Simulation summary

Compound & Theory & Remark & Result \\
\hline
largely disordered AlHf on an Al2O3 substrate, interfacial oxygen 7 nm⁻² & r2SCAN with HSE06 band edges & a learned potential made the glass; doubtful & p-type Schottky barrier height 4.938 eV \\
tetragonal YVO4(110) deposited on cubic ZnRh2O4(111) & r2SCAN+rVV10 & - & W_sep 1.00 J m-2; minimum interfacial distance 2.00 Å; interfacial dipole shift 0.65 eV \\
cubic MgPd(110)/monoclinic BaBiO3(111) interface & r2SCAN+rVV10 with HSE06 band edges & this method failed a lab check: a barrier's change between two metals on one substrate & n-type Schottky barrier height -0.20 eV; p-type Schottky barrier height 0.79 eV \\
tetragonal MgH2(110) on a monoclinic Ba2ZnO3(010) substrate & r2SCAN+rVV10 with HSE06 band edges & - & VBO (MgH2 − Ba2ZnO3) -3.20 eV; CBO (MgH2 − Ba2ZnO3) -2.79 eV \\